According to harmonic transition-state theory on RPBE//rev-vdW-DF2, the cleavage of adsorbed CH3OH into adsorbed CH3O and one H adatom on the Si-terminated (021) face of TiSi2 in the C49 structure (lattice constants ordered a < c < b) has a log10 of the forward rate coefficient in s⁻¹ at 200 °C of 6.3, a log10 of the forward rate coefficient in s⁻¹ at 300 °C of 7.3, a log10 of the forward rate coefficient in s⁻¹ at 400 °C of 8.0, a log10 of the reverse reaction rate per site in s⁻¹ at unit coverages and 300 °C of -2.8 and a log10 of the reaction probability per gas-surface collision at 300 °C of -8.5.

At the harmonic transition-state theory on RPBE//rev-vdW-DF2 level, the CH3C(O)2CC(CH2)O* fragmentation step giving CH3C(O)O* + CH2C(C)O* on an Mo(111) slab shows a log10 of the forward rate coefficient in s⁻¹ at 200 °C of 9.6, a log10 of the forward rate coefficient in s⁻¹ at 300 °C of 10.3, a log10 of the forward rate coefficient in s⁻¹ at 400 °C of 10.8 and a log10 of the reverse reaction rate per site in s⁻¹ at unit coverages and 300 °C of -0.3.

According to harmonic transition-state theory on r2SCAN+rVV10//rev-vdW-DF2, the reaction Ti(CH3CH(CH3)O)4* + H* → Ti(CH3CH(CH3)O)3* + CH3CH(CH3)OH* on N/Ti-terminated TiN(100) (remark: the same calculation in rev-vdW-DF2 missed its lab check on barriers; the saddle is only one stage's, and another may be higher; DFT didn't follow the whole path) has a log10 of the forward rate constant in site⁻¹ s⁻¹ at 200 °C and unit coverages of -8.8, a log10 of the forward rate constant in site⁻¹ s⁻¹ at 300 °C and unit coverages of -4.8, a log10 of the forward rate constant in site⁻¹ s⁻¹ at 400 °C and unit coverages of -2.0 and a log10 of the reverse reaction rate per site in s⁻¹ at unit coverages and 300 °C of 10.5.

At the harmonic transition-state theory on r2SCAN+rVV10//rev-vdW-DF2 level, cleavage of iodine from surface-bound SiI3, with SiI2 and I both staying adsorbed, on Mo3Si(110) terminated by silicon (remark: the same calculation in rev-vdW-DF2 missed its lab check on barriers) shows a log10 of the forward rate coefficient in s⁻¹ at 200 °C of 10.8, a log10 of the forward rate coefficient in s⁻¹ at 300 °C of 11.2, a log10 of the forward rate coefficient in s⁻¹ at 400 °C of 11.4 and a log10 of the reverse reaction rate per site in s⁻¹ at unit coverages and 300 °C of 10.3.

At the harmonic transition-state theory on r2SCAN+rVV10//rev-vdW-DF2 level, the decomposition of surface-bound SiI3N(CH3)2 to surface-bound N(CH3)2 and SiI3 on silicon-terminated tetragonal WSi2(112) (remark: the same calculation in rev-vdW-DF2 missed its lab check on barriers; only an estimate, as no saddle converged; further bonds break past the saddle) shows a log10 of the forward rate coefficient in s⁻¹ at 200 °C of 8.5, a log10 of the forward rate coefficient in s⁻¹ at 300 °C of 9.2, a log10 of the forward rate coefficient in s⁻¹ at 400 °C of 9.6, a log10 of the reverse reaction rate per site in s⁻¹ at unit coverages and 300 °C of -3.7 and a log10 of the reaction probability per gas-surface collision at 300 °C of -0.1.

At the harmonic transition-state theory on optB88-vdW//rev-vdW-DF2 level, the CHOH* fragmentation step giving CH* + OH* on an W(110) slab (remark: the same calculation in rev-vdW-DF2 missed its lab check on barriers) shows a log10 of the forward rate coefficient in s⁻¹ at 200 °C of 13.0, a log10 of the forward rate coefficient in s⁻¹ at 300 °C of 13.1, a log10 of the forward rate coefficient in s⁻¹ at 400 °C of 13.1 and a log10 of the reverse reaction rate per site in s⁻¹ at unit coverages and 300 °C of -6.7.

According to harmonic transition-state theory on rev-vdW-DF2, the reaction CHCC* → CCC* + H* on Ru(10-15) (remark: this method missed its lab check on barriers) has a log10 of the forward rate coefficient in s⁻¹ at 200 °C of 1.6, a log10 of the forward rate coefficient in s⁻¹ at 300 °C of 3.7, a log10 of the forward rate coefficient in s⁻¹ at 400 °C of 5.1 and a log10 of the reverse reaction rate per site in s⁻¹ at unit coverages and 300 °C of 5.5.

At the harmonic transition-state theory on r2SCAN+rVV10//rev-vdW-DF2 level, the reaction Al(Me-amd)(CH3)* → Al(Me-amd)* + CH3* on Co(0001) (Me-amd: N,N'-dimethylacetamidinate) (remark: the same calculation in rev-vdW-DF2 missed its lab check on barriers) shows a log10 of the forward rate coefficient in s⁻¹ at 200 °C of -8.4, a log10 of the forward rate coefficient in s⁻¹ at 300 °C of -5.2, a log10 of the forward rate coefficient in s⁻¹ at 400 °C of -3.0 and a log10 of the reverse reaction rate per site in s⁻¹ at unit coverages and 300 °C of -6.8.

At the harmonic transition-state theory on r2SCAN+rVV10//rev-vdW-DF2 level, the reaction SiCH3* → CH3* + Si* on Si-terminated PtSi(011) (axes b < a < c) (remark: the same calculation in rev-vdW-DF2 missed its lab check on barriers) shows a log10 of the forward rate coefficient in s⁻¹ at 200 °C of -2.7, a log10 of the forward rate coefficient in s⁻¹ at 300 °C of 0.0, a log10 of the forward rate coefficient in s⁻¹ at 400 °C of 2.0 and a log10 of the reverse reaction rate per site in s⁻¹ at unit coverages and 300 °C of -4.8.

According to harmonic transition-state theory on rev-vdW-DF2, *NHN → *N2 + *H over Ir(211) (remark: this method missed its lab check on barriers) has a log10 of the forward rate coefficient in s⁻¹ at 200 °C of 6.2, a log10 of the forward rate coefficient in s⁻¹ at 300 °C of 7.4, a log10 of the forward rate coefficient in s⁻¹ at 400 °C of 8.3 and a log10 of the reverse reaction rate per site in s⁻¹ at unit coverages and 300 °C of -3.0.

At the harmonic transition-state theory on rev-vdW-DF2 level, the reaction Al(C2H5)2F* → Al(C2H5)F* + C2H5* on Al-terminated RuAl(100) (remark: this method missed its lab check on barriers) shows a log10 of the forward rate coefficient in s⁻¹ at 200 °C of 3.6, a log10 of the forward rate coefficient in s⁻¹ at 300 °C of 5.2, a log10 of the forward rate coefficient in s⁻¹ at 400 °C of 6.3, a log10 of the reverse reaction rate per site in s⁻¹ at unit coverages and 300 °C of 8.2 and a log10 of the reaction probability per gas-surface collision at 300 °C of 0.0.

At the harmonic transition-state theory on r2SCAN+rVV10//rev-vdW-DF2 level, the reaction Sc(Cp)* → Sc* + (Cp)* on Al/Sc-terminated Al3Sc(111) (remark: the same calculation in rev-vdW-DF2 missed its lab check on barriers; a much lower path may exist; DFT didn't follow the whole path) shows a log10 of the forward rate coefficient in s⁻¹ at 200 °C of -11.0, a log10 of the forward rate coefficient in s⁻¹ at 300 °C of -6.8, a log10 of the forward rate coefficient in s⁻¹ at 400 °C of -3.9 and a log10 of the reverse reaction rate per site in s⁻¹ at unit coverages and 300 °C of 5.9.

According to harmonic transition-state theory on RPBE//rev-vdW-DF2, the reaction HCO* → CO* + H* on Rh(111) precovered with 6.0 CO per nm² (slab cell with a surface area of 1.01 nm²) has a log10 of the forward rate coefficient in s⁻¹ at 200 °C of 9.1, a log10 of the forward rate coefficient in s⁻¹ at 300 °C of 9.9, a log10 of the forward rate coefficient in s⁻¹ at 400 °C of 10.4 and a log10 of the reverse reaction rate per site in s⁻¹ at unit coverages and 300 °C of -0.8.

According to harmonic transition-state theory on r2SCAN+rVV10//rev-vdW-DF2, the cleavage of one H atom from adsorbed CH3CH to form CH2CH* and H* on the Sc/Si termination of ScSi(010) (axes chosen so that c < a < b) (remark: the same calculation in rev-vdW-DF2 missed its lab check on barriers) has a log10 of the forward rate coefficient in s⁻¹ at 200 °C of 8.2, a log10 of the forward rate coefficient in s⁻¹ at 300 °C of 9.0, a log10 of the forward rate coefficient in s⁻¹ at 400 °C of 9.5 and a log10 of the reverse reaction rate per site in s⁻¹ at unit coverages and 300 °C of 4.8.

At the harmonic transition-state theory on optB88-vdW//rev-vdW-DF2 level, the AlBrCl* → AlBr* + Cl* step on the Al-terminated γ-TiAl(110) slab (remark: the same calculation in rev-vdW-DF2 missed its lab check on barriers) shows a log10 of the forward rate coefficient in s⁻¹ at 200 °C of 9.2, a log10 of the forward rate coefficient in s⁻¹ at 300 °C of 9.8, a log10 of the forward rate coefficient in s⁻¹ at 400 °C of 10.2 and a log10 of the reverse reaction rate per site in s⁻¹ at unit coverages and 300 °C of 11.8.

According to harmonic transition-state theory on r2SCAN+rVV10//rev-vdW-DF2, the reaction COOH* → CO* + OH* on Al-terminated Al3Ta(110) (remark: the same calculation in rev-vdW-DF2 missed its lab check on barriers) has a log10 of the forward rate coefficient in s⁻¹ at 200 °C of 6.4, a log10 of the forward rate coefficient in s⁻¹ at 300 °C of 7.5, a log10 of the forward rate coefficient in s⁻¹ at 400 °C of 8.2 and a log10 of the reverse reaction rate per site in s⁻¹ at unit coverages and 300 °C of -0.7.

According to harmonic transition-state theory on rev-vdW-DF2, the elementary step SiI4* + * → SiI3* + I* on tetragonal MoSi2(112) with Si termination (remark: this method missed its lab check on barriers; an adsorbate has partly split; the saddle is mainly another motion than the bond's breaking) has a log10 of the forward rate coefficient in s⁻¹ at 200 °C of 5.2, a log10 of the forward rate coefficient in s⁻¹ at 300 °C of 6.4 and a log10 of the forward rate coefficient in s⁻¹ at 400 °C of 7.3.

According to harmonic transition-state theory on r2SCAN+rVV10//rev-vdW-DF2, the reaction Cu(hfac)2* → Cu(hfac)* + hfac* on Al-terminated θ-CuAl2(001) precovered with 2.7 C2H5 per nm² (1.83 nm² cell, hfac: hexafluoroacetylacetonate) (remark: the same calculation in rev-vdW-DF2 missed its lab check on clean surfaces' barriers; the surface itself rearranges; it may split as it lands; DFT didn't follow the whole path; may be too fast, as any rise to the separated fragments isn't counted) has a log10 of the forward rate coefficient in s⁻¹ at 200 °C of 7.8, a log10 of the forward rate coefficient in s⁻¹ at 300 °C of 8.7 and a log10 of the forward rate coefficient in s⁻¹ at 400 °C of 9.3.

At the harmonic transition-state theory on optB88-vdW//rev-vdW-DF2 level, the reaction SiClF* → SiF* + Cl* on Si-terminated NiSi2(111) (remark: the same calculation in rev-vdW-DF2 missed its lab check on barriers) shows a log10 of the forward rate coefficient in s⁻¹ at 200 °C of 9.5, a log10 of the forward rate coefficient in s⁻¹ at 300 °C of 10.1, a log10 of the forward rate coefficient in s⁻¹ at 400 °C of 10.4 and a log10 of the reverse reaction rate per site in s⁻¹ at unit coverages and 300 °C of 8.9.

According to harmonic transition-state theory on rev-vdW-DF2, the reaction NbCl5* + H* → NbCl4* + HCl* on Si-terminated NbSi2(10-12) (remark: this method missed its lab check on barriers; a lower path, on which other bonds change too, may exist) has a log10 of the forward rate constant in site⁻¹ s⁻¹ at 200 °C and unit coverages of -7.9, a log10 of the forward rate constant in site⁻¹ s⁻¹ at 300 °C and unit coverages of -4.1, a log10 of the forward rate constant in site⁻¹ s⁻¹ at 400 °C and unit coverages of -1.5 and a log10 of the reverse reaction rate per site in s⁻¹ at unit coverages and 300 °C of 2.3.

At the harmonic transition-state theory on RPBE//rev-vdW-DF2 level, Al(iPr-amd)(CH3)2* → Al(CH3)2* + iPr-amd* on Al/Co-terminated CoAl(110) (iPr-amd: N,N'-diisopropylacetamidinate) (remark: the reactant is unbound in this method, so this means little) shows a log10 of the forward rate coefficient in s⁻¹ at 200 °C of 13.0, a log10 of the forward rate coefficient in s⁻¹ at 300 °C of 13.1 and a log10 of the forward rate coefficient in s⁻¹ at 400 °C of 13.1.

According to harmonic transition-state theory on RPBE//rev-vdW-DF2, the elementary step Ta(NH2)F5(ad) → TaF5(ad) + NH2(ad) on ε-TaN(10-11) terminated by N atoms (remark: a bond is so stretched that an adsorbate may be little more than its pieces; the barrier may be far too high, as the path may not begin at the reactant's lowest pose) has a log10 of the forward rate coefficient in s⁻¹ at 200 °C of 8.5, a log10 of the forward rate coefficient in s⁻¹ at 300 °C of 9.5 and a log10 of the forward rate coefficient in s⁻¹ at 400 °C of 10.3.

At the harmonic transition-state theory on optB88-vdW//rev-vdW-DF2 level, HfCl3* → HfCl2* + Cl* on Si-terminated HfSi(210) (b < c < a) (remark: the same calculation in rev-vdW-DF2 missed its lab check on barriers) shows a log10 of the forward rate coefficient in s⁻¹ at 200 °C of 3.2, a log10 of the forward rate coefficient in s⁻¹ at 300 °C of 4.8, a log10 of the forward rate coefficient in s⁻¹ at 400 °C of 5.9 and a log10 of the reverse reaction rate per site in s⁻¹ at unit coverages and 300 °C of 9.7.

At the harmonic transition-state theory on RPBE//rev-vdW-DF2 level, the bond scission of adsorbed CH2NH2 that gives CH2* and NH2* on the Si-terminated (10-12) surface of TaSi2 shows a log10 of the forward rate coefficient in s⁻¹ at 200 °C of 2.3, a log10 of the forward rate coefficient in s⁻¹ at 300 °C of 4.3 and a log10 of the forward rate coefficient in s⁻¹ at 400 °C of 5.8.